According to DFT (r2SCAN), aluminum nitride (AlN) (space group F4̄3m) (tensile loading in the [100] direction, uniaxial stress state) (remark: past the first instability in r2SCAN) has a transverse strain (along [010], at 22.5% tensile strain) of -4.3 %, a transverse strain (along [010], at 25% tensile strain) of -4.4 %, a transverse strain (along [010], at 27.5% tensile strain) of -4.5 %, a transverse strain (along [010], at 30% tensile strain) of -4.5 %, a transverse strain (along [010], at 32.5% tensile strain) of -4.4 % and a transverse strain (along [010], at 35% tensile strain) of -4.3 %.
According to DFT (r2SCAN), silicon carbide (SiC) (space group F4̄3m) (compressive loading in the [110] direction, uniaxial stress state) (remark: past the first instability in r2SCAN) has a transverse strain (along [001], at 14% compressive strain) of 4.3 %, a transverse strain (along [001], at 16% compressive strain) of 5.0 %, a transverse strain (along [001], at 18% compressive strain) of 5.4 %, a transverse strain (along [001], at 20% compressive strain) of 5.9 %, a transverse strain (along [001], at 20.8% compressive strain) of 6.1 % and a transverse strain (along [001], at 22% compressive strain) of 6.2 %.
According to DFT (r2SCAN), ceria (CeO₂) (space group Fm3̄m) (fluorite structure, uniaxial tension along [100], all other stress components relaxed) (remark: run without spin, though a magnetic state lies lower at the highest stress; past the first instability in r2SCAN) has a transverse strain (perpendicular to the load and to [010], at 22.5% tensile strain) of -3.2 %, a transverse strain (perpendicular to the load and to [010], at 25% tensile strain) of -3.3 %, a transverse strain (perpendicular to the load and to [010], at 27.5% tensile strain) of -3.4 %, a transverse strain (perpendicular to the load and to [010], at 30% tensile strain) of -3.4 %, a transverse strain (perpendicular to the load and to [010], at 32.5% tensile strain) of -3.4 % and a transverse strain (perpendicular to the load and to [010], at 35% tensile strain) of -3.4 %.
According to DFT (PBEsol), nickel (Ni) (space group Fm3̄m) (tensile loading in the [100] direction, uniaxial stress state) has a transverse strain (perpendicular to the load and to [010], at 1% tensile strain) of -0.4 %, a transverse strain (perpendicular to the load and to [010], at 2.5% tensile strain) of -0.9 %, a transverse strain (perpendicular to the load and to [010], at 5% tensile strain) of -1.6 %, a transverse strain (perpendicular to the load and to [010], at 7.5% tensile strain) of -2.2 %, a transverse strain (perpendicular to the load and to [010], at 10% tensile strain) of -2.8 % and a transverse strain (perpendicular to the load and to [010], at 12.5% tensile strain) of -3.3 %.
According to DFT (r2SCAN), nickel disilicide (NiSi₂) (space group Fm3̄m) (fluorite structure, uniaxial tension along [110], all other stress components relaxed) has a transverse strain (along [001], at 1% tensile strain) of -0.8 %, a transverse strain (along [001], at 2.5% tensile strain) of -1.9 %, a transverse strain (along [001], at 5% tensile strain) of -3.4 %, a transverse strain (along [001], at 7.5% tensile strain) of -4.6 %, a transverse strain (along [001], at 10% tensile strain) of -5.3 % and a transverse strain (along [001], at 12.5% tensile strain) of -5.8 %.
According to DFT (r2SCAN), cadmium telluride (CdTe) (space group F4̄3m) (compressive loading in the [110] direction, uniaxial stress state) (remark: past the first instability in r2SCAN) has a transverse strain (perpendicular to the load and to [001], at 24% compressive strain) of 3.7 %.
According to DFT (r2SCAN), titanium aluminide (TiAl) (space group P4/mmm) (L1₀ structure, [101] tensile loading, all other stress components relaxed) (remark: run without spin, though a magnetic state lies lower at the highest stress) has a transverse strain (perpendicular to the load and to [010], at 1% tensile strain) of 0.1 %, a transverse strain (perpendicular to the load and to [010], at 2.5% tensile strain) of 0.4 %, a transverse strain (perpendicular to the load and to [010], at 5% tensile strain) of 0.9 %, a transverse strain (perpendicular to the load and to [010], at 7.5% tensile strain) of 1.2 %, a transverse strain (perpendicular to the load and to [010], at 10% tensile strain) of 1.5 % and a transverse strain (perpendicular to the load and to [010], at 12.5% tensile strain) of 1.8 %.
According to DFT (r2SCAN), CdS (space group F-43m) (in tension along [100], other stresses relaxed) has a transverse strain (perpendicular to the load and to [010], at 1% tensile strain) of -0.4 %, a transverse strain (perpendicular to the load and to [010], at 2.5% tensile strain) of -1.1 %, a transverse strain (perpendicular to the load and to [010], at 5% tensile strain) of -2.1 %, a transverse strain (perpendicular to the load and to [010], at 7.5% tensile strain) of -3.1 %, a transverse strain (perpendicular to the load and to [010], at 10% tensile strain) of -4.1 % and a transverse strain (perpendicular to the load and to [010], at 12.5% tensile strain) of -5.0 %.
According to DFT (r2SCAN), an ordered alloy formed by replacing 1 out of every 16 Ru atoms with Re in ruthenium (Ru) (space group P6₃/mmc) (electrically neutral P6̄m2 cell of Ru₁₅Re, tensile test along [0001], fully relaxed apart from the imposed strain) has a transverse strain (perpendicular to the load and to [2-1-10], at 10.5% tensile strain) of -1.8 %, a transverse strain (perpendicular to the load and to [2-1-10], at 11.1% tensile strain) of -1.8 %, a transverse strain (perpendicular to the load and to [2-1-10], at 11.4% tensile strain) of -1.9 %, a transverse strain (perpendicular to the load and to [2-1-10], at 11.8% tensile strain) of -2.0 %, a transverse strain (perpendicular to the load and to [2-1-10], at 12.5% tensile strain) of -2.1 % and a transverse strain (perpendicular to the load and to [2-1-10], at 15% tensile strain) of -2.6 %.
At the DFT (r2SCAN) level, rhodium aluminide (RhAl) (space group Pm3̄m) (tensile loading in the [100] direction, uniaxial stress state) (remark: past the first instability in r2SCAN) shows a transverse strain (perpendicular to the load and to [010], at 27.5% tensile strain) of -7.5 %, a transverse strain (perpendicular to the load and to [010], at 30% tensile strain) of -8.0 %, a transverse strain (perpendicular to the load and to [010], at 32.5% tensile strain) of -8.5 %, a transverse strain (perpendicular to the load and to [010], at 35% tensile strain) of -8.8 %, a transverse strain (perpendicular to the load and to [010], at 37.5% tensile strain) of -9.2 % and a transverse strain (perpendicular to the load and to [010], at 40% tensile strain) of -9.5 %.
According to DFT (r2SCAN), platinum dialuminide (PtAl₂) (space group Fm3̄m) (fluorite phase, constant 2 GPa hydrostatic tensile prestress, uniaxial tension along [111] with all other stresses relaxed, stress and strain measured from the prestressed state) (remark: past the first instability in r2SCAN) has a transverse strain (along [1-10], at 17.5% tensile strain) of -5.8 %, a transverse strain (along [1-10], at 20% tensile strain) of -6.5 %, a transverse strain (along [1-10], at 22.5% tensile strain) of -7.2 %, a transverse strain (along [1-10], at 25% tensile strain) of -7.6 %, a transverse strain (along [1-10], at 27.5% tensile strain) of -8.0 % and a transverse strain (along [1-10], at 30% tensile strain) of -8.2 %.
According to DFT (r2SCAN), an ordered alloy formed by replacing 1 out of every 8 In atoms with Ge in indium phosphide (InP) (space group F4̄3m) (electrically neutral F4̄3m cell of In₇GeP₈, tensile test along [111], fully relaxed apart from the imposed strain) has a transverse strain (along [1-10], at 1% tensile strain) of -0.3 %, a transverse strain (along [1-10], at 2.5% tensile strain) of -0.7 %, a transverse strain (along [1-10], at 5% tensile strain) of -1.3 %, a transverse strain (along [1-10], at 7.5% tensile strain) of -1.8 %, a transverse strain (along [1-10], at 10% tensile strain) of -2.2 % and a transverse strain (along [1-10], at 12.5% tensile strain) of -2.6 %.
At the DFT (r2SCAN) level, Os (space group P63/mmc) (in tension along [10-10], other stresses relaxed) (remark: past the first instability in r2SCAN) shows a transverse strain (perpendicular to the load and to [-12-10], at 15% tensile strain) of -3.8 %, a transverse strain (perpendicular to the load and to [-12-10], at 17.5% tensile strain) of -4.8 % and a transverse strain (perpendicular to the load and to [-12-10], at 20% tensile strain) of -5.8 %.
At the DFT (r2SCAN) level, gallium antimonide (GaSb) (space group F4̄3m) (tensile axis [100], superimposed isotropic tension held at 2 GPa, remaining stresses relaxed, with the hydrostatically expanded crystal as the stress and strain reference) shows a transverse strain (along [010], at 1% tensile strain) of -0.2 %, a transverse strain (along [010], at 2.5% tensile strain) of -0.6 %, a transverse strain (along [010], at 5% tensile strain) of -1.2 %, a transverse strain (along [010], at 7.5% tensile strain) of -1.6 %, a transverse strain (along [010], at 10% tensile strain) of -2.0 % and a transverse strain (along [010], at 12.5% tensile strain) of -2.3 %.
At the DFT (r2SCAN) level, an ordered alloy formed by replacing 1 out of every 8 As atoms with Bi in gallium arsenide (GaAs) (space group F4̄3m) (electrically neutral F4̄3m cell of Ga₈As₇Bi, tensile test along [111], fully relaxed apart from the imposed strain) shows a transverse strain (perpendicular to the load and to [1-10], at 1% tensile strain) of -0.2 %, a transverse strain (perpendicular to the load and to [1-10], at 2.5% tensile strain) of -0.4 %, a transverse strain (perpendicular to the load and to [1-10], at 5% tensile strain) of -0.7 %, a transverse strain (perpendicular to the load and to [1-10], at 7.5% tensile strain) of -1.0 %, a transverse strain (perpendicular to the load and to [1-10], at 10% tensile strain) of -1.2 % and a transverse strain (perpendicular to the load and to [1-10], at 12.5% tensile strain) of -1.3 %.
According to DFT (r2SCAN), ruthenium monosilicide (RuSi) (space group Pm3̄m) (tensile loading in the [221] direction, uniaxial stress state) has a transverse strain (along [1-10], at 1% tensile strain) of -0.5 %, a transverse strain (along [1-10], at 2.5% tensile strain) of -1.1 % and a transverse strain (along [1-10], at 5% tensile strain) of -2.0 %.
According to DFT (r2SCAN), ZrO2 (space group P42/nmc) (tetragonal structure, in tension along [100], other stresses relaxed) has a transverse strain (along [010], at 1% tensile strain) of -0.6 %.
According to DFT (r2SCAN), an ordered alloy formed by replacing 1 out of every 8 Ti atoms with Zr in titanium nitride (TiN) (space group Fm3̄m) (neutral Ti7ZrN8 cell of symmetry Fm-3m, in tension along [100], other stresses relaxed) has a transverse strain (perpendicular to the load and to [010], at 1% tensile strain) of -0.2 %, a transverse strain (perpendicular to the load and to [010], at 2.5% tensile strain) of -0.4 %, a transverse strain (perpendicular to the load and to [010], at 5% tensile strain) of -0.8 %, a transverse strain (perpendicular to the load and to [010], at 7.5% tensile strain) of -1.2 %, a transverse strain (perpendicular to the load and to [010], at 10% tensile strain) of -1.5 % and a transverse strain (perpendicular to the load and to [010], at 12.5% tensile strain) of -1.8 %.
According to r²SCAN+rVV10, phosphorus (P) (space group Cmce) (black phosphorus structure, a < c < b, uniaxial tension along [100], other stresses relaxed) has a transverse strain (along [010], at 15% tensile strain) of -4.3 %, a transverse strain (along [010], at 17.5% tensile strain) of -4.6 % and a transverse strain (along [010], at 20% tensile strain) of -5.0 %.
At the DFT (r2SCAN) level, tungsten carbide (WC) (space group P6̄m2) (WC-type, uniaxial compression along [101̄0], other stress components relaxed) (remark: past the first instability in r2SCAN) shows a transverse strain (along [-12-10], at 16% compressive strain) of 10.4 %, a transverse strain (along [-12-10], at 17% compressive strain) of 12.1 % and a transverse strain (along [-12-10], at 18% compressive strain) of 14.7 %.
At the DFT (r2SCAN) level, germanium telluride (GeTe) (space group R3m) (polar rhombohedral structure, uniaxial tension along [101̄1], other stresses relaxed) shows a transverse strain (perpendicular to the load and to [-12-10], at 1% tensile strain) of 0.0 %, a transverse strain (perpendicular to the load and to [-12-10], at 2.5% tensile strain) of 0.0 %, a transverse strain (perpendicular to the load and to [-12-10], at 5% tensile strain) of -0.2 %, a transverse strain (perpendicular to the load and to [-12-10], at 7.5% tensile strain) of -0.3 %, a transverse strain (perpendicular to the load and to [-12-10], at 10% tensile strain) of -0.5 % and a transverse strain (perpendicular to the load and to [-12-10], at 12.5% tensile strain) of -0.4 %.
At the DFT (r2SCAN) level, Ti₂AlN (space group P6₃/mmc) (Mn+1AXn (MAX) phase, pulled along [0001], remaining stress components fully relaxed) shows a transverse strain (along [2-1-10], at 1% tensile strain) of -0.2 %, a transverse strain (along [2-1-10], at 2.5% tensile strain) of -0.5 %, a transverse strain (along [2-1-10], at 5% tensile strain) of -0.9 %, a transverse strain (along [2-1-10], at 7.5% tensile strain) of -1.2 %, a transverse strain (along [2-1-10], at 10% tensile strain) of -1.5 % and a transverse strain (along [2-1-10], at 12.5% tensile strain) of -1.7 %.
According to DFT (r2SCAN), indium oxide (In₂O₃) (space group Ia3̄) (C-type structure, uniaxial tensile stress along [111]) has a transverse strain (perpendicular to the load and to [2-1-1], at 1% tensile strain) of -0.3 %, a transverse strain (perpendicular to the load and to [2-1-1], at 2.5% tensile strain) of -0.8 %, a transverse strain (perpendicular to the load and to [2-1-1], at 5% tensile strain) of -1.5 %, a transverse strain (perpendicular to the load and to [2-1-1], at 7.5% tensile strain) of -2.2 %, a transverse strain (perpendicular to the load and to [2-1-1], at 10% tensile strain) of -2.7 % and a transverse strain (perpendicular to the load and to [2-1-1], at 12.5% tensile strain) of -3.2 %.
At the DFT (r2SCAN) level, zinc sulfide (ZnS) (space group P6₃mc) (WZ, [101̄0] tension, other σij = 0) shows a transverse strain (along [-12-10], at 15% tensile strain) of -3.7 %, a transverse strain (along [-12-10], at 15.4% tensile strain) of -3.7 %, a transverse strain (along [-12-10], at 15.8% tensile strain) of -3.7 %, a transverse strain (along [-12-10], at 17.5% tensile strain) of -3.6 % and a transverse strain (along [-12-10], at 20% tensile strain) of -2.3 %.